Calculated properties

We ran HSE06 on the Y_{Hf}–Si_{Hf} complex in o-hafnium oxide (space group No. 29) (charge 0, spin 1/2, about C1 symmetry, nucleus: O with 1 Si at 1.71 Å and 3 Hf at 2.28 to 2.72 Å, 2.53 Å from the atom with the most spin) (remark: a lower, rearranged state exists; the electron may be partly the host's own) and found that its net p spin on the atom (in its PAW sphere) is 0.023 electrons.
When the Si_{Al}–Cl_{O} complex in corundum (alumina) (charge -1, spin 1/2, about C1 symmetry, nucleus: O with 3 Al at 1.83 to 1.94 Å and 1 Si at 1.84 Å, 1.84 Å from the atom with the most spin) is calculated with HSE06, the net p spin on the atom (in its PAW sphere) is 0.039 electrons.
When the Hᵢ–Fe_{Ga} complex in monoclinic gallium oxide (charge 0, spin 2, on the Ga site with 6 O at a mean 2.00 Å, about C1 symmetry, nucleus: O with 2 Ga at 1.81 to 1.82 Å and 1 Fe at 1.99 Å, 1.99 Å from the atom with the most spin) is calculated with HSE06, the net p spin on the atom (in its PAW sphere) is 0.032 electrons.
We ran HSE06 on the Si_{Zr}–Mg_{Zr} complex in monoclinic zirconia (charge -1, spin 1/2, about C1 symmetry, nucleus: O with 3 Zr at 2.09 to 2.17 Å, 2.71 Å from the atom with the most spin) (remark: this charge is never the stable one) and found that its net p spin on the atom (in its PAW sphere) is 0.032 electrons.
When Mn_{Ga} in GaN (gallium nitride) (charge +1, spin 3/2, about Cs symmetry, nucleus: N with 1 Mn at 1.88 Å and 3 Ga at 2.00 to 2.01 Å, 1.88 Å from the atom with the most spin) is calculated with HSE06, the net p spin on the atom (in its PAW sphere) is -0.088 electrons.
When Os on Al's site in wurtzite AlN (space group P63mc) (charge -2, spin 3/2, about C3v symmetry, nucleus: N with 3 Al at 1.83 Å and 1 Os at 2.21 Å, 2.21 Å from the atom with the most spin, mean of 3 alike) is calculated with HSE06, the net p spin on the atom (in its PAW sphere) is 0.048 electrons.